DFT results

| Crystal | Case | Theory | Remark | Result |
|---|---|---|---|---|
| dissociation of adsorbed MoOCl3 into adsorbed MoOCl2 and Cl on Mo(110) | - | RPBE//rev-vdW-DF2 | this method puts whole depositions too far uphill | reaction energy E_rxn, non-interacting separate adsorbates -0.56 eV |
| gaseous HfCl3(NCMe) | name: (acetonitrile)trichlorohafnium | ωB97M-V//ωB97X-D3(BJ) | not checked against measurements | electron affinity (adiabatic) 1.67 eV |
| CN* adlayer on Ni–Si-terminated NiSi(010) (cell axes b < a < c) | periodic surface cell of 1.16 square nanometres | optB88-vdW//rev-vdW-DF2 | not checked against measurements; the surface itself rearranges; may be far too high, as forms that rebuild the surface were set aside | ΔE_f per adsorbate at θ = 13.9 nm⁻² (ref. CH4(g), NH3(g), H2(g)) 2.80 eV |
| 1 ML H(fcc)/Ru(0001) | O atom (in HO4Ru; bonded to H and Ru) of reacted RuO4 (turned into HO4Ru (with H from the slab, on Ru)), surface concentration Γ = 0.99 nm⁻² | r2SCAN ΔSCF on r2SCAN+rVV10 geometries | its lab check passed, but had no case like this; other products may be lower | Fermi-referenced O 1s XPS binding energy calibrated to a single measured peak 530.60 eV |
| gaseous In(OMe) | name: methoxoindium | binary-encounter-Bethe (BEB) theory on Hartree-Fock orbitals with an ωB97M-V threshold | not checked against measurements | total electron-impact ionization cross section at 10 eV 0.256 Å²; total electron-impact ionization cross section at 12 eV 0.836 Å²; total electron-impact ionization cross section at 15 eV 1.84 Å²; total electron-impact ionization cross section at 20 eV 3.59 Å²; total electron-impact ionization cross section at 30 eV 5.97 Å²; total electron-impact ionization cross section at 50 eV 8.18 Å² |
| an intermediate of the gas-phase ligand exchange Rh(Me-amd)(CO)2 + BH3 → RhH(CO)2 + BH2N(C(CH3)(NCH3))(CH3) | singlet, with both the old and the new bonds; Me-amd: N,N'-dimethylacetamidinate | PW6B95-D3(BJ)//ωB97X-D3(BJ) | not checked against measurements | H − H(separated reactants) at 298 K -226.2 kJ/mol |
| gas-phase reaction Mo(NEtMe)4 → MoH(NEtMe)3 + MeN=CHMe | - | r2SCAN-D4//PBE0-D3(BJ) | not checked against measurements; a ground state's spin is unsure | reaction enthalpy at 298 K 142.8 kJ/mol |
| indium gallium oxide (amorphous, 1 In per 5 Ga) | Ga atom (bonded to 4 O; 3.09 Å from the defect) at an O vacancy (charge 0; the missing O was bonded to 2 In and 2 Ga; nearest metals In at 2.0 Å, In at 2.0 Å, Ga at 2.1 Å, Ga at 2.5 Å and Ga at 3.1 Å) | LAK on r2SCAN geometries | such values missed their lab check; a learned potential made the glass | ⁷¹Ga quadrupolar coupling constant C_Q -4.6 MHz |
| beta-silicon carbide | cadmium incorporated on the silicon sublattice | DFT-r2SCAN | this charge state isn't settled | cadmium Bader net charge at a total defect charge of +1 0.81 e |
| low-density non-crystalline InGaZnO4 (mass density 5.53 g/cm³) | Zn atom (bonded to 4 O at 1.87 to 2.10 Å), defect-free quenched configuration #1 | LAK on r2SCAN geometries | such values missed their lab check; a learned potential made the glass; the sign means little, as η is near 1 | C_Q(⁶⁷Zn) 27.0 MHz |
| C on S's site beside a vacancy of S across the layer in free-standing monolayer 2H-MoS2 | - | dielectric-dependent range-separated hybrid r2SCAN | such values missed their lab check | ε(0/+1) − E_v 0.20 eV; E_c − ε(0/+1) 2.55 eV; CTL (+1/0) w.r.t. vacuum -6.46 eV; ε(-1/0) − E_v 2.06 eV; E_c − ε(-1/0) 0.69 eV; CTL (0/-1) w.r.t. vacuum -4.60 eV |
| oxygen vacancy (V_O) in amorphous indium zinc oxide with In:Zn = 1:2 | model 2 (156 atoms/cell) | HSE06 (relaxed in HSE06) + transition-state theory with r2SCAN prefactors | a learned potential made the glass; not checked against measurements; corrected for the glass's own relaxation | log10 diffusion coefficient (cm²/s) of the defect with charge +2 at T = 100 °C -16.0; log10 diffusion coefficient (cm²/s) of the defect with charge +2 at T = 200 °C -12.7; log10 diffusion coefficient (cm²/s) of the defect with charge +2 at T = 300 °C -10.6; log10 diffusion coefficient (cm²/s) of the defect with charge +2 at T = 400 °C -9.1 |
| reaction TaCp2* → Ta(Cp)* + (Cp)* on Si-terminated TaSi2(10-12) | - | RPBE//rev-vdW-DF2 | this method puts whole depositions too far uphill | reaction energy E_rxn, non-interacting separate adsorbates -1.29 eV |
| the reaction SiI2N(C(CH3)(NCH(CH3)2))(CH(CH3)2)* → iPr-amd* + SiI2* on Ni-terminated δ-Ni2Si(100) (axes b < a < c) | iPr-amd: N,N'-diisopropylacetamidinate | rev-vdW-DF2 | not checked against measurements; a bond is so stretched that an adsorbate may be little more than its pieces | reaction energy E_rxn, non-interacting separate adsorbates -0.85 eV |
| 1.3×10²¹ cm⁻³ B-doped SiC (polytype 4H, P63mc, C-site dopant fraction 2.78%) | neutral dopant in a periodic supercell, quasi-cubic site with 4 Si neighbors, undoped r2SCAN lattice parameters, 3m site symmetry, without SOC | LAK on r2SCAN geometries | not checked against measurements; another form is close in energy, and other methods may prefer it; its carriers are neither clearly free nor bound | mag. moment/dopant 0.62 Bohr magnetons; μ(B) 0.11 Bohr magnetons; magnetic moment on the neighbours of B 0.07 Bohr magnetons |
| hydrogen-covered Si(001)-(2×1) surface, apart from the reaction site, with one arsenic atom directly underneath that site | reaction SiH2Cl2(g) → SiH2Cl* + Cl* (dissociative adsorption) at the two atoms of one dimer (bare Si and bare Si), 2.36 nm² simulation cell | transition-state theory on r2SCAN+rVV10 | this method missed its lab check on barriers; a barrierless path may exist | log10 r (r in s⁻¹ per free site), from the gas phase at 1 Torr and 400 °C 1.4; log10 r (r in s⁻¹ per free site), from the gas phase at 1 Torr and 600 °C 1.5; log10 r (r in s⁻¹ per free site), from the gas phase at 1 Torr and 800 °C 1.5; log10 r (r in s⁻¹ per free site), from the gas phase at 1 Torr and 1000 °C 1.6; log10(k/s⁻¹) from the adsorbed state at 400 °C 9.8; log10(k/s⁻¹) from the adsorbed state at 600 °C 10.3 |